Simulation summary

With DFT (r2SCAN), we obtain for orthorhombic Al2Mo3O12 a theoretical density of 3.42 g/cm3.

Calculations on MgCr5Se8 [F-43m] with DFT (r2SCAN) (remark: elastically unstable) yield a theoretical density of 5.02 g/cm3.